compound, symmetry, method, result
Cs2LiTi3F12, "R-3m, No. 166", r2SCAN+U, effective DOS Nv (T = 300 K) 5.2e+20 cm⁻³; valence-band separation Ev1 − Ev2 within the VBM spin channel 0.19 eV
K5CrCl8, Cmmm, r2SCAN+U+rVV10, effective DOS Nv (T = 300 K) 7.5e+20 cm⁻³; valence-band separation Ev1 − Ev2 within the VBM spin channel 0.01 eV; ΔE to VB top of opposite spin 0.06 eV
TlV(SO4)2, "R-3, No. 148", r2SCAN+U, effective DOS Nv (T = 300 K) 5.9e+20 cm⁻³; valence-band separation Ev1 − Ev2 within the VBM spin channel 0.10 eV; ΔE to VB top of opposite spin 1.12 eV
GdLu3S6, "P2_1/m, No. 11", r²SCAN, effective DOS Nv (T = 300 K) 2.2e+19 cm⁻³; valence-band separation Ev1 − Ev2 within the VBM spin channel 0.32 eV; ΔE to VB top of opposite spin 0.01 eV